| formula | space group | case | experiment | theory | remark | result |
|---|---|---|---|---|---|---|
| GeBiSbS4 | - | two-dimensional (2D) nanosheet | - | HSE06 | - | theoretical lowest direct band-gap energy E_dir 0.870 eV |
| Mg2PbSe2Te | P3m1 | - | - | r²SCAN | doubtful | mean NN distance 2.853 Å; c-axis length 10.34 Å |
| C3H6N2S | P21/c | under an applied pressure of 0.5 GPa | - | HSE06+D3(BJ) | without LO-TO splitting | highest optical phonon frequency at Γ 3596 cm-1 |
| SnHgBa | P63/mmc | - | - | SG4 | - | E_f -0.7 eV/atom |
| IrNi6 | R-3m | - | - | SevenNet-l3i5 (machine-learned potential) | without LO-TO splitting | highest optical phonon frequency at Γ 309 cm-1 |
| PbBeMgSiAs4 | C2 | - | - | SOGGA11-X | - | theoretical lowest direct band-gap energy E_dir 2.404 eV |
| Na2LiSbS4 | I-4 | on the lattice of Na2LiSbSe4 | - | LDA | - | hole conductivity effective mass (directional harmonic mean) 1.306 m0 |
| YLu2TaO7 | Cmcm | +0.75% biaxial strain in the (001) plane | - | SevenNet-0 (machine-learned potential) | - | strain-induced change in total energy 1.279 meV atom⁻¹; average in-plane normal stress (+ tensile, − compressive) 2.080 GPa |
| ZnGa2GeO6 | R3 | - | - | GGA-PBEsol | - | elastic tensor component C13 118.1 GPa; elastic tensor component C33 317.9 GPa; elastic tensor component C44 61.70 GPa; ν (Hill average) 0.327; longitudinal acoustic velocity (polycrystalline average) 7.031 km/s; transverse acoustic velocity vT in polycrystalline form 3.568 km/s |
| Nb3B2 | P4/mbm | ε_biax = +2.4% in the (001) plane | - | r²SCAN | - | volume 13 A^3/atom |
| Ni2P | I4/mcm | - | Ni2P (P-62m): formation enthalpy -44 kcal/mol (298 K) | AM05 | doubtful: it includes the strain energy of another functional's geometry | E_f -0.4 eV/atom |
| Pb4CdSeTe4 | Imm2 | - | - | r²SCAN | - | volume 34 A^3/atom |
| Pd5VSi | P4/mmm | - | - | GGA-PBEsol | - | transverse acoustic velocity vT in polycrystalline form 2.874 km/s; ΘD (elastic) 392.9 K |
| PbTiAs2O8 | C2/m | - | - | r²SCAN | - | absorption edge at α = 10 μm⁻¹ 3.372 eV; spectral reflectance at 589 nm 13.74 %; optical constant n at 589 nm 2.178; imaginary refractive index (589 nm) 0.000; optical constant n at 193 nm 2.158; imaginary refractive index (193 nm) 1.238 |
| Pt2GeSi2 | P63/mmc | using the Pt2SnSi2 cell parameters | - | r²SCAN+SOC | - | near-Fermi-level density of states (DOS, window half-width ≈ 0.2 eV) 0.332 states/eV per atom |
| HfRu6Ge4 | P-6m2 | - | - | vdW-DF2 | - | volume 17 A^3/atom |
| IrFeLaAsP | C222 | - | - | HSE06 | - | lowest zone-center optical phonon frequency (negative if imaginary) 49.66 cm-1 |
| SnNiPt2 | P4/mmm | - | - | GAM | - | near-Fermi-level density of states (DOS, window half-width ≈ 0.2 eV) 0.456 states/eV per atom; mean carrier speed at the Fermi energy 2.028 10⁵ m/s; G_VRH 88.51 GPa; Young's modulus (Voigt–Reuss–Hill average) 225.6 GPa; elastic tensor component C11 243.5 GPa; elastic tensor component C12 125.2 GPa |
| In3Ga4BSb8 | P3m1 | +2.4% uniaxial strain along [11-20], other dimensions held | - | r²SCAN | - | mean NN distance 2.650 Å; shortest bond length from Sb to its first coordination sphere 2.324 Å; longest Sb bond length in the first coordination shell 2.843 Å |
| NbTaHfN3 | P3m1 | - | - | TPSS | - | volume 11 A^3/atom |
| Zr2N | I41/amd | - | - | r²SCAN | - | near-Fermi-level density of states (DOS, window half-width ≈ 0.2 eV) 0.400 states/eV per atom |
| PdHf | P4/nmm | - | - | HSE06 | - | near-Fermi-level density of states (DOS, window half-width ≈ 0.2 eV) 0.517 states/eV per atom; mean carrier speed at the Fermi energy 3.158 10⁵ m/s; G_VRH 61.18 GPa; Young's modulus (Voigt–Reuss–Hill average) 160.6 GPa; elastic tensor component C11 191.2 GPa; elastic tensor component C12 125.9 GPa |
| Lu2AsTe | P-3m1 | - | - | GGA-PBEsol | - | volume 24 A^3/atom |
| CoCu4Si2S7 | C2 | - | - | GGA-PBEsol | not the ground state | highest spin moment of any atom 1.948 μ_B |